Calculated properties

SevenNet-0 (machine-learned potential) gives rhombohedral yttrium scandium nitride (YSc$_{2}$N) (R$\bar{3}$m) a stiffness matrix element C44 of 14.58 GPa, a Poisson's ratio ν$_{H}$ in the Hill approximation of 0.356, a polycrystalline longitudinal elastic wave velocity v$_{l}$ of 5.427 km/s, a S-wave velocity of the polycrystalline material of 2.563 km/s and a Debye temperature from elastic constants of 319.0 K. EAM (force field) predicts that Zr3Fe (P4/mmm) has a stiffness matrix element C44 of 72.03 GPa, a Poisson's ratio ν$_{H}$ in the Hill approximation of 0.352, a polycrystalline longitudinal elastic wave velocity v$_{l}$ of 4.798 km/s, a S-wave velocity of the polycrystalline material of 2.293 km/s and a Debye temperature from elastic constants of 286.8 K. PET-OMat-S (machine-learned potential) predicts that SbAs3Ag4Se8 (R-3m) has a stiffness matrix element C44 of 16.45 GPa, a maximum zone-centre phonon frequency ω$_{max}$ of the modelled cell of 187.8 cm^-1, a Poisson's ratio ν$_{H}$ in the Hill approximation of 0.352, a polycrystalline longitudinal elastic wave velocity v$_{l}$ of 3.659 km/s, a S-wave velocity of the polycrystalline material of 1.748 km/s and a Debye temperature from elastic constants of 207.5 K. PET-OMAD-S (machine-learned potential) predicts that tetragonal Zr$_{2}$InAl intermetallic (P4/mmm) has a stiffness matrix element C44 of 81.54 GPa, a Poisson's ratio ν$_{H}$ in the Hill approximation of 0.273, a polycrystalline longitudinal elastic wave velocity v$_{l}$ of 5.130 km/s, a S-wave velocity of the polycrystalline material of 2.868 km/s and a Debye temperature from elastic constants of 350.3 K. MACE-MPA-0 (machine-learned potential) predicts that orthorhombic WRu$_{2}$Ni$_{2}$ intermetallic (Fmm2) has a stiffness matrix element C44 of 145.3 GPa, a Poisson's ratio ν$_{H}$ in the Hill approximation of 0.333, a polycrystalline longitudinal elastic wave velocity v$_{l}$ of 5.561 km/s, a S-wave velocity of the polycrystalline material of 2.786 km/s and a Debye temperature from elastic constants of 392.4 K. PET-MAD-S 1.6 (machine-learned potential) predicts that tetragonal Y$_{4}$AgAl$_{3}$ intermetallic (P4/mmm) has a stiffness matrix element C44 of 51.22 GPa, a Poisson's ratio ν$_{H}$ in the Hill approximation of 0.261, a polycrystalline longitudinal elastic wave velocity v$_{l}$ of 4.751 km/s, a S-wave velocity of the polycrystalline material of 2.700 km/s and a Debye temperature from elastic constants of 311.6 K. PET-OMat-S (machine-learned potential) gives hexagonal Ti$_{4}$AuC$_{2}$As (P$\bar{6}$m2) a stiffness matrix element C44 of 72.46 GPa, a Poisson's ratio ν$_{H}$ in the Hill approximation of 0.309, a polycrystalline longitudinal elastic wave velocity v$_{l}$ of 5.810 km/s, a S-wave velocity of the polycrystalline material of 3.056 km/s and a Debye temperature from elastic constants of 425.4 K. PET-OMAD-S+D3(BJ) (machine-learned potential) predicts that tetragonal silver indium selenide (AgIn$_{5}$Se$_{8}$) (P$\bar{4}$2m) has a stiffness matrix element C44 of 12.97 GPa, a Poisson's ratio ν$_{H}$ in the Hill approximation of 0.332, a polycrystalline longitudinal elastic wave velocity v$_{l}$ of 3.123 km/s, a S-wave velocity of the polycrystalline material of 1.567 km/s and a Debye temperature from elastic constants of 176.0 K. PET-OMat-S (machine-learned potential) predicts that Fe5Al2 (R-3m) has a stiffness matrix element C44 of 61.88 GPa, a Poisson's ratio ν$_{H}$ in the Hill approximation of 0.289, a polycrystalline longitudinal elastic wave velocity v$_{l}$ of 5.916 km/s, a S-wave velocity of the polycrystalline material of 3.220 km/s and a Debye temperature from elastic constants of 467.9 K. PET-MAD-S 1.6 (machine-learned potential) predicts that tetragonal Pd$_{5}$CuIn$_{4}$ intermetallic (P4/mmm) has a stiffness matrix element C44 of 56.87 GPa and a Poisson's ratio ν$_{H}$ in the Hill approximation of 0.397. GGA-PBEsol gives cubic rubidium osmium fluoride (Rb$_{2}$OsF$_{6}$) (Fm$\bar{3}$m) a stiffness matrix element C44 of 6.03 GPa, a highest spin moment of any atom of 1.137 μ_B, a Poisson's ratio ν$_{H}$ in the Hill approximation of 0.401, a polycrystalline longitudinal elastic wave velocity v$_{l}$ of 2.064 km/s, a S-wave velocity of the polycrystalline material of 0.838 km/s and a Debye temperature from elastic constants of 108.2 K. MACE-MPA-0 (machine-learned potential) predicts that rhombohedral magnesium platinum oxide (MgPtO$_{3}$) (R3c) has a stiffness matrix element C44 of 89.11 GPa, a Poisson's ratio ν$_{H}$ in the Hill approximation of 0.318, a polycrystalline longitudinal elastic wave velocity v$_{l}$ of 5.761 km/s, a S-wave velocity of the polycrystalline material of 2.974 km/s and a Debye temperature from elastic constants of 448.2 K. HSE predicts that hexagonal Ti$_{2}$CoAl$_{3}$ intermetallic (P6$_{3}$/mmc) (remark: doubtful) has a stiffness matrix element C44 of 94.10 GPa and a Poisson's ratio ν$_{H}$ in the Hill approximation of 0.190. MACE-MPA-0 (machine-learned potential) predicts that tetragonal samarium scandium germanide (SmScGe) (I4/mmm) has a stiffness matrix element C44 of 32.62 GPa, a Poisson's ratio ν$_{H}$ in the Hill approximation of 0.234, a polycrystalline longitudinal elastic wave velocity v$_{l}$ of 4.244 km/s, a S-wave velocity of the polycrystalline material of 2.501 km/s and a Debye temperature from elastic constants of 285.1 K. MACE-MPA-0 (machine-learned potential) gives SmMoO4 (I41/amd) a stiffness matrix element C44 of 25.42 GPa, a maximum zone-centre phonon frequency ω$_{max}$ of the modelled cell of 808.5 cm^-1, a Poisson's ratio ν$_{H}$ in the Hill approximation of 0.410, a polycrystalline longitudinal elastic wave velocity v$_{l}$ of 5.079 km/s, a S-wave velocity of the polycrystalline material of 1.985 km/s and a Debye temperature from elastic constants of 267.5 K. PET-OMAD-S (machine-learned potential) gives rhombohedral SnGe$_{4}$S$_{3}$Te$_{2}$ (R3m) a stiffness matrix element C44 of 23.74 GPa, a Poisson's ratio ν$_{H}$ in the Hill approximation of 0.314, a polycrystalline longitudinal elastic wave velocity v$_{l}$ of 3.484 km/s, a S-wave velocity of the polycrystalline material of 1.815 km/s and a Debye temperature from elastic constants of 212.9 K. r²SCAN gives FeCoPt6 (Fm-3m) a stiffness matrix element C44 of 121.4 GPa, a highest spin moment of any atom of 3.523 μ_B, a Poisson's ratio ν$_{H}$ in the Hill approximation of 0.324, a polycrystalline longitudinal elastic wave velocity v$_{l}$ of 4.533 km/s, a S-wave velocity of the polycrystalline material of 2.312 km/s and a Debye temperature from elastic constants of 315.6 K. PET-MAD-S 1.6 (machine-learned potential) predicts that hexagonal Pd$_{6}$Sb$_{2}$P (P$\bar{6}$2m) has a stiffness matrix element C44 of 23.56 GPa, a Poisson's ratio ν$_{H}$ in the Hill approximation of 0.408, a polycrystalline longitudinal elastic wave velocity v$_{l}$ of 4.017 km/s, a S-wave velocity of the polycrystalline material of 1.584 km/s and a Debye temperature from elastic constants of 209.8 K. PET-MAD-S 1.6 (machine-learned potential) gives tetragonal YPd$_{3}$Ga$_{4}$ intermetallic (P4/mmm) a stiffness matrix element C44 of 25.06 GPa and a Poisson's ratio ν$_{H}$ in the Hill approximation of 0.439.